Crystal, Symmetry, Case, Theory, Remark, Result
OSG (SiCOH) with one methyl group per three Si atoms (modeled as Si₃₀C₁₀O₅₅H₃₀), -, "one Xe atom, lowest-energy solute site in one amorphous cell, centred 3.25 Å from the nearest atom of the solute-free host, minimum solute–host separation r(Xe–H) = 3.30 Å", rev-vdW-DF2 on r²SCAN+rVV10 geometries, not checked against measurements; the glass is a bond-switching model, "binding energy of the dissolved species in the host (free gas as zero, negative if bound) -0.34 eV"
aqueous cleavage of the Si-O bond of Si(OH)3-OAl(OH)3⁻ (a cluster model of a silicate of Al) by HF2⁻, -, "explicit solvation by 3 further H2O, 1 mol dm⁻³ etchant, by an associative mechanism", r²SCAN-D4/SMD//B3LYP-D4, "this method missed its lab check; continuum solvation is poor at so high a charge; the metal has fewer neighbors than in many solids, so may react far more easily than its film; the metal may hold too few waters; forms with a further bridge, which can be much lower, were left out", largest free energy barrier at 25 °C measured from the reactants or any preceding minimum 58.7 kJ mol⁻¹; per-bond log10 TST rate (rate in s⁻¹) for 1 M etchant at T = 25 °C 2.5
amorphous indium gallium oxide with an atomic In:Ga ratio of 1:1, -, "Ga atom (bonded to 4 O; 3.43 Å from the defect) at an O vacancy holding two H (charge 0; as two H on metals; the missing O was bonded to 1 In and 2 Ga; nearest metals Ga at 1.9 Å, Ga at 2.0 Å, In at 2.2 Å, In at 3.5 Å and Ga at 3.7 Å)", r2SCAN meta-GGA, not checked against measurements; a learned potential made the glass; with the core hole its sign may differ, initial-state gallium 1s core-electron binding energy minus its mean value in the film without defects 0.02 eV; initial-state gallium 1s core-electron binding energy minus that of the same atom without the defect -0.04 eV
In–P bond-breaking step in the wet etching of InP (modeled by the In(OH)₂(H₂O)-PH₂ cluster) by CH3COOH(aq), -, "3 extra explicit H2O, [etchant] = 1 M, incoming ligand coordinates to the metal first", ωB97M-V/C-PCM//B3LYP-D4, this method missed its lab check; includes the metal's uptake of water; the metal may hold too few waters, "Gibbs energy change ΔG for forming the prereaction complex from the separated reactants at 25 °C -17.0 kJ mol⁻¹; Gibbs energy of the first transition state relative to the separated reactants (2 In-O bonds form, 25 °C) 41.5 kJ/mol; relative Gibbs energy of intermediate 1 (bond intact, new group other than H2O on the metal center, 25 °C, separated reactants = 0) -57.5 kJ mol⁻¹; Gibbs energy ΔG at 25 °C of transition state 2 (3 hydrogen transfers) referenced to infinitely separated reactants 52.1 kJ mol⁻¹; ΔG(IM2) relative to isolated reactants (bond unbroken, new metal-bound group other than H₂O, T = 25 °C) -20.2 kJ mol⁻¹; TS3 free energy vs. free reactants (In-O bond rupture, 25 °C) -2.5 kJ mol⁻¹"
bare TiN(100), -, "ordered monolayer of the thiol C12H26S (R-SH → RS* + ½ H2, R = dodecyl), 4.48 molecules per nm², 2 per cell", optB88-vdW on rev-vdW-DF2 geometries, this kind of calculation missed its lab check; such changes were mostly too negative; noisy by about 0.05 eV, ΔWF upon coating 0.92 eV
clean (110) facet of Mo, -, "MoO2Cl2 adsorbed on a full inhibitor layer of benzenethiol (bound by PhSH → C6H5* + S* + ½ H2; 2.0 per nm²), less one molecule per cell,, at a gas pressure of 10 Pa, in a 1.54 nm² simulation cell", transition-state theory on r²SCAN+rVV10, not checked against measurements; with estimated vibrations, "log10(θ) at adsorption-desorption equilibrium for the intact molecule, 400 °C, reactions ignored 0.0"
CH₃CH(CH₃)O(ads) → CH₃CHCH₃(ads) + O(ads) on Al-terminated Al₃Ti(110), -, -, RPBE//rev-vdW-DF2, "the barrier may be too low, as DFT didn't follow the whole path", forward activation barrier from the adsorbed reactant 0.93 eV
4H-SiC, -, "sulfur atom occupying a carbon lattice site (S_C), 4H structure, h site of the C sublattice, charge-neutral defect", r2SCAN meta-GGA, -, S self-force constant along the softest principal axis 13.2 eV/Å²; on-site force constant of S along the intermediate principal axis 20.6 eV/Å²; largest eigenvalue of the on-site force-constant matrix of S 20.7 eV/Å²
gas-phase dissociative electron attachment e⁻ + IrCp(C2H4) → Ir(C2H4) + Cp⁻, -, -, PBE0-D3(BJ)//ωB97X-D3(BJ), not checked against measurements, thermochemical threshold Eth(0 K) 2.15 eV
"β-Si₃N₄(0001) precovered with 6.0 F nm⁻² and 6.0 NH nm⁻², with a further 2.7 HF nm⁻² adsorbed", -, "periodic surface cell, 1.50 nm² in area", r²SCAN+rVV10, "a rebuilt layer, which a real surface needn't reach; from a provisional projection", "avg. ICOHP (Si–N back bonds, intact), before modification, surface Si binding 1 added F -8.06 eV; avg. ICOHP (Si–N back bonds, intact), after modification, surface Si bound to 1 added F -8.34 eV"
vitreous SiO₂, -, "one Cl2 molecule, bottleneck geometry for a single cell: centre to nearest atom of the empty glass 2.46 Å, ring composition 9 Si and 9 O, shortest guest–glass separation Cl···O 2.85 Å", rev-vdW-DF2 on r²SCAN+rVV10 geometries, not checked against measurements; a learned potential made the glass, "activation energy for permeation, from the gas phase to the top of the easiest path through the glass 0.30 eV; migration barrier from the lowest-energy site to the highest saddle point on the most favorable path through the glass 0.87 eV"
C, Fd-3m, "recoiling C atom, bonded to 4 C, 184-atom cell at 0 K, kicked about 3° off [111], 3° from pointing at a bonded neighbour, on a line that passes 0.1 Å from the C atom 1.5 Å ahead, one trajectory after a recoil of 35.7 eV", r²SCAN molecular dynamics, -, time of maximum E_pot 25.8 fs; displacement of the primary knock-on atom from its lattice site at maximum potential energy 0.67 angstrom; minimum C–C pair separation r_min attained in the simulation box 0.91 angstrom
one B-for-Al substitution 2.3 Å deep in θ-CuAl₂(001) with Al termination, -, optimized geometry has B off its nominal site, BEEF-vdW on rescaled rev-vdW-DF2 geometries, "the same calculation in rev-vdW-DF2 missed its lab check on pure metals; metastable, as a structure with a displaced host atom lies lower", E_form(B_Al) with respect to BH₃(g) − 3/2 H₂(g) and solid Al 1.13 eV
"aqueous conversion of [Ga(C6H5O7)(OH)(H2O)2]⁻ (octahedral, singlet, ligand bound by 1 alcohol O and 2 carboxyl O, protonated at carboxyl O) to [Ga(C6H6O7)(OH)2]⁻ (tetrahedral, singlet, ligand bound by 1 alcohol O and 1 carboxyl O, protonated at carboxyl O ×2)", -, "balanced by liquid water; ligand, in any protonation state: citrate", r²SCAN-D4/SMD//B3LYP-D4 with no outer waters, not checked against measurements, "standard Gibbs energy change (ΔG°, 25 °C) 15.7 kJ mol⁻¹"
"hydroxylated monoclinic HfO₂(1̄11) surface (2.3 terminal OH/nm², 2.3 bridging OH/nm²)", -, "C atom (in C7H9Ru; bonded to 2 H and 2 C) of the adsorbed product of the step O-H* + Ru(EtCp)(dmpd) → O-Ru(EtCp)* + Hdmpd (dmpd = 2,4-dimethylpentadienyl), surface coverage 0.76 nm⁻²", HSE06 ΔSCF on r²SCAN+rVV10 geometries, not checked against measurements; the product may have lower forms, core-level C 1s binding-energy shift (relative to C bonded to 2 H and 2 C in gaseous Ru(EtCp)(dmpd)) -0.19 eV
Ge-doped monoclinic ZrO₂ (P21/c) with 3.12% of cation sites doped and uncompensated O vacancies on 1.56% of O sites, -, "fully relaxed, single Zr₃₁GeO₆₃ SQS", r²SCAN+rVV10, -, density 5.777 g cm⁻³; effective polar-mode frequency 348 cm-1
wurtzite-structure AlN with 33.3% of its cation sites occupied by Gd, -, "(0001) film, biaxial strain ε = -1%, one quasi-random cation arrangement in an Al₃₂Gd₁₆N₄₈ cell", DFT-LDA, the same calculation in HSE06 missed its lab check; 4f levels left out, calculated bandgap (counting any defect levels) 2.60 eV
bare Ru(0001), -, "reaction Ru(dmpd)2 → C14H21Ru* + H* (by C-H scission; Ru(dmpd)2 = bis(2,4-dimethylpentadienyl)ruthenium), 1.01 nm² cell, gas at 10 Pa", transition-state theory on r²SCAN+rVV10, this method missed its lab check on sticking probabilities; crowded by its periodic images; the adsorbed molecule has a nearly broken bond, "log10 of the net rate per site in s⁻¹ at 150 °C, ignoring competing reactions 4.2; log10 of the net rate per site in s⁻¹ at 250 °C, ignoring competing reactions 4.1; log10 of the net rate per site in s⁻¹ at 350 °C, ignoring competing reactions 4.1; log10 of the net rate per site in s⁻¹ at 450 °C, ignoring competing reactions 4.1"
(101̄4) CoCl₂, -, "reaction Co* + 2 Cl* + H(Me2amd)(g) → Co vacancy + CoCl(Me2amd)(g) + HCl(g) (Me2amd = N,N'-dimethylacetamidinate) at a top Co atom (originally bonded to 5 Cl), periodic surface cell, 1.49 nm² in area", rev-vdW-DF2//r²SCAN+rVV10, r2SCAN+rVV10 missed its lab check on which materials etch; its electronic state is in doubt, energy of the overall reaction per atom removed 2.20 eV
gaseous Pt(PMe3)2, -, -, PBE0-D3(BJ), -, permanent electric dipole moment 0.01 D; energy of the highest occupied molecular orbital -5.05 eV; calculated energy difference between the LUMO and the HOMO 4.80 eV; zero-point energy (ZPE) 600.7 kJ mol⁻¹; standard molar entropy at 298 K 520 J/(mol K); harmonic wavenumber of the strongest infrared band 954 cm-1
single Mo adatom on the Cu_0.75Au_0.25 top layer of Cu(111), -, -, r²SCAN+rVV10, the added element's arrangement is assumed, "dTS(ad–Cu), shortest, lowest-barrier hop 2.42 angstrom; Δz from the clean surface's topmost atom, at the saddle point of the hop with the lowest activation energy 1.89 angstrom; Bader charge at the saddle point of the lowest-barrier hop 0.55 e; Hirshfeld spin moment (absolute value) of the diffusing adatom at the top of the lowest hopping barrier 4.26 μ_B"
gaseous TaF5(NHMe2), -, name: (dimethylamine)pentafluorotantalum, ωB97X-D3(BJ), -, largest F–Ta–N bond angle 176 °
aqueous cleavage of the Si-O bond of Si(CH3)3-OSi(OH)3 (a cluster model of a silylated oxide or low-k film) by F⁻ with NH4⁺, -, "3 extra explicit H2O, [preassociated etchant] = 1 M, associative mechanism", r²SCAN-D4/SMD//B3LYP-D4, this method missed its lab check, Gibbs energy change ΔG for forming the prereaction complex from the separated reactants at 25 °C 7.0 kJ mol⁻¹; G(TS1) − G(separated reactants) for Si–F formation at 25 °C 78.4 kJ mol⁻¹; ΔG of the adduct intermediate with respect to the separate reactants at 25 °C 75.8 kJ mol⁻¹; Gibbs free energy of TS2 (Si–O bond cleavage) relative to the separated reactants at 25 °C 85.9 kJ mol⁻¹; Gibbs energy ΔG of the post-reactive complex relative to the reactants at infinite separation (25 °C) 31.7 kJ mol⁻¹
HCOOH/Co(0001), -, -, detailed balance with unit sticking on rev-vdW-DF2, this method missed its lab check on binding energies, lg(k_des/s⁻¹) at T = 200 °C 9.8; lg(k_des/s⁻¹) at T = 300 °C 10.9; lg(k_des/s⁻¹) at T = 400 °C 11.6
the gas-phase dissociative ionization e⁻ + WOBr2 → WOBr + Br⁺ + 2 e⁻, -, -, PBE0-D3(BJ)//ωB97X-D3(BJ), not checked against measurements; a ground state's spin is unsure, thermochemical threshold Eth(0 K) 15.80 eV
a-InGaZnO₄ (cooling rate 3 K/ps), -, "O atom (neighbours Ga at 1.84 Å (which has 4 O), Zn at 1.99 Å (4 O), Zn at 2.05 Å (4 O), Zn at 2.10 Å (4 O)), defect-free quenched configuration #3", LAK ΔSCF on r²SCAN geometries, not checked against measurements; a learned potential made the glass, O 1s core-level binding energy shift relative to the O average in the defect-free film 0.32 eV
elementary step acac* + H₂O* -> Hacac* + OH* on the Pt(111) surface, -, "Hacac: acetylacetone (enol), acac: acetylacetonate", r²SCAN+rVV10//rev-vdW-DF2, the same calculation in rev-vdW-DF2 missed its lab check; the top lies below the separated reactants or products, Ea relative to separately adsorbed reactants 0.26 eV
Si–N bond-breaking reaction of Si(NH₂)₃-N(SiH₃)₂ (a cluster representing silicon nitride) with HF and H₃PO₄ in water, -, "3 extra explicit H2O, [preassociated etchant] = 1 M, associative mechanism", PBE0-D3(BJ)/SMD//B3LYP-D4, this method missed its lab check, ΔG(isolated reactants → H-transfer TS4) at 25 °C -80.2 kJ mol⁻¹; free energy of the adduct INT4 relative to the isolated reactants at 25 °C -83.9 kJ mol⁻¹; Gibbs free energy of the fifth transition state (Si–N bond cleavage) relative to the separated reactants at 25 °C -66.6 kJ mol⁻¹; Gibbs energy ΔG of the post-reactive complex relative to the reactants at infinite separation (25 °C) -123.2 kJ mol⁻¹
the gas-phase reaction BH2(NHtBu) → BH + tBuNH2, -, -, r²SCAN-D4//PBE0-D3(BJ), not checked against measurements; the program warned about an electronic state, enthalpy of reaction at 298 K 520.7 kJ mol⁻¹
ZrSi2, Cmcm, "randomly placed interstitial O atoms, 11.8 per 100 lattice sites", DFT (PBEsol), -, typical nearest-neighbor distance d(O–O) 3.28 angstrom; typical nearest-neighbor distance from O to Zr 2.14 angstrom; typical nearest-neighbor distance from O to Si 1.67 angstrom; typical nearest-neighbor distance d(Zr–Zr) 3.61 angstrom; typical nearest-neighbor distance from Zr to Si 2.70 angstrom; typical nearest-neighbor distance d(Si–Si) 2.40 angstrom
rutile TiO2 with 1 Si for Ti in 8 formula units, -, "(101) film clamped to the lattice of RuO2, space group P-1", DFT (PBEsol), not checked against measurements, "lowest optical phonon frequency at q = 0 (24-atom cell, no non-analytic correction) 76 cm-1; highest zone-centre optical phonon frequency in the 24-atom cell without LO-TO splitting 820 cm-1"
gas-phase reaction SiMe3Et → SiHMe3 + C2H4, -, -, transition-state theory on CCSD(T)//PBE0-D3(BJ), not checked against measurements, log10 k∞ (s⁻¹) at 200 °C -29.5; log10 k∞ (s⁻¹) at 300 °C -22.1; log10 k∞ (s⁻¹) at 400 °C -16.9